- Al$_{5}$InGa$_{2}$Sb$_{2}$As$_{6}$ (space group Pm), [010] axis strained uniaxially by +1%: PBE hole conductivity effective mass (directional harmonic mean) 0.300 m₀